Within DD-RSH-CAM, InBiO4 in Cmcm is found to have a computed band gap of 2.69 eV.

Within r2SCAN, PtCoAl in Pnma, No. 62 is found to have a computed band gap of 0.00 eV.

BaPbAl4S8 in P422 (+1.5% biaxial strain in the (100) plane) was studied in LDA, where its computed band gap equals 2.82 eV.

Mg₂Ni₂Al in Immm, No. 71 (+6.75% shear, axes [001] and [100]) was studied in revTPSS, where its computed band gap equals 0.00 eV.